DFT results

When rhombohedral scandium aluminate(11-20) surface (No. 161) (5.1 Å film) is calculated with LDA, the electron affinity is 3.0 eV.
We ran PBEsol on trigonal zinc silicon nitride(11-20) surface (No. 156) (7.7 Å film) and found that its electron affinity is 4.1 eV.
We ran LDA on the (100) surface of Mg2SnSiN4 (I-4) (4.7 Å film) and found that its electron affinity is 4.0 eV.
When orthorhombic bismuth phosphate(001) surface (No. 63) (10.8 Å film) is calculated with WC, the electron affinity is 3.4 eV.
We ran PBE+D4 on rhombohedral LiInAsCl(11-20) surface (No. 160) (6.3 Å film) and found that its electron affinity is 3.9 eV.
We ran HSE06@PBE on the (0001) surface of CaMg2Sb2 (P-3m1) (15.2 Å film) and found that its electron affinity is 2.4 eV.
When rhombohedral CdHgSSe(11-20) surface (No. 160) (4.2 Å film) is calculated with PBEsol, the electron affinity is 4.1 eV.
We ran HSE06@PBE on a (110) thin film of indium antimonide (about 12 Å thick, with P for the outermost Sb) and found that its electron affinity is 4.5 eV.
When the (11-20) surface of In3P2As (P3m1) (8.3 Å film) is calculated with r2SCAN, the electron affinity is 3.8 eV.
Experiment gives Sb2Se3 (Pnma) an electron affinity of 4.15 eV. When a sheet of orthorhombic Sb2Se3 (Pnma) (2 layers) is calculated with LDA, the electron affinity is 4.4 eV.
We ran r2SCAN on orthorhombic ordered Ga0.5Al0.5As(100) surface (No. 31) (6.1 Å film) and found that its electron affinity is 4.8 eV.
When a sheet of CrBr3 is calculated with HSEsol, the electron affinity is 4.3 eV.
We ran PBEsol on c-boron arsenide(110) surface (20.4 Å film) and found that its electron affinity is 4.9 eV.
When antifluorite magnesium germanide(111) surface (No. 225) (3.7 Å film) is calculated with HSE06@PBE, the electron affinity is 2.6 eV.
We ran HSE06 on trigonal ordered In0.5Ga0.5As(11-20) surface (No. 156) (6.2 Å film) and found that its electron affinity is 4.1 eV.
When an atomically thin sheet of tetragonal barium tetrafluorostannate (2 layers) is calculated with HSE06@PBE, the electron affinity is 1.9 eV.
When the (11-20) surface of AgGaNBr (R3m) (5.0 Å film) is calculated with HSE06, the electron affinity is 4.5 eV.
In the lab, SiO2 (phase not stated) shows an electron affinity of 0.9 eV. We ran PBEsol on the (0001) facet of quartz (silica) (No. 152) (9.2 Å film) and found that its electron affinity is 4.8 eV.
We ran WC on an atomically thin sheet of HfPt3S3Se5 (remark: doubtful) and found that its electron affinity is 4.8 eV.
When rhombohedral ordered Ga0.25In0.75As(11-20) surface (No. 160) (4.3 Å film) is calculated with HSE06+D3(BJ)-ATM, the electron affinity is 3.4 eV.
When an atomically thin sheet of InGa5Se4S2 is calculated with PBEsol (remark: doubtful), the electron affinity is 4.0 eV.
When rhombohedral ordered HgSe0.5Te0.5(11-20) surface (No. 160) (4.5 Å film) is calculated with PBE, the electron affinity is 3.9 eV.
We ran HSE06 on an atomically thin sheet of rhombohedral BiSbSe2Te (No. 166) (3 layers) (remark: doubtful) and found that its electron affinity is 4.8 eV.
When the (010) surface of In4P2AsSb (Cm) (6.4 Å film) is calculated with PBEsol, the electron affinity is 4.6 eV.
When an atomically thin sheet of molysite (ferric chloride) (No. 148) (1 layer) is calculated with LDA (remark: not the ground state), the electron affinity is 6.9 eV.
When trigonal Ga3P2As(11-20) surface (No. 156) (3.9 Å film) is calculated with HSE06@PBE, the electron affinity is 3.4 eV.
In the lab, the (110) surface of AlSb (F-43m) shows an electron affinity of 3.65 eV (single crystal, (110) face, photoelectric threshold minus gap). When cubic aluminum antimonide(110) surface (No. 216) (19.8 Å film) is calculated with HSE06@PBE, the electron affinity is 3.9 eV.
We ran PBE+D3 on monoclinic CdHgZn2S4(010) surface (No. 8) (7.9 Å film) and found that its electron affinity is 4.1 eV.
When trigonal MgBeO2(11-20) surface (No. 156) (10.5 Å film) is calculated with HSE06@PBE, the electron affinity is 1.6 eV.
When trigonal InGa2AsSb2(11-20) surface (No. 156) (4.3 Å film) is calculated with PBE+D4, the electron affinity is 3.6 eV.
When trigonal ordered Cd0.5Zn0.5Se(11-20) surface (No. 156) (6.2 Å film) is calculated with HSE06@PBE, the electron affinity is 3.6 eV.
When monoclinic lead sesquioxide(010) surface (No. 14) (11.5 Å film) is calculated with PBE, the electron affinity is 4.1 eV.